Calculated properties

tetragonal NaMgSb in P4/nmm | DFT-LDA | enthalpy of formation: -0.52 eV atom⁻¹
rhombohedral ordered Hg0.2Zn0.8S0.2Te0.8 in R3m | r2SCAN-L (remark: doubtful: it includes the strain energy of another functional's geometry) | enthalpy of formation: -0.47 eV atom⁻¹